Calculations on the aqueous half-reaction [Cu(C5H5N)(H2O)4]²⁺ + e⁻ ⇌ [Cu(C5H5N)(H2O)2]⁺ + 2 H2O (ligand, in any protonation state: pyridine) with ωB97M-V/SMD//B3LYP-D4 with no outer waters and a literature proton hydration energy (remark: this method missed its lab check; the method's mean absolute error on like measurements is 0.49 V) yield a standard reduction potential vs. SHE of 0.81 V.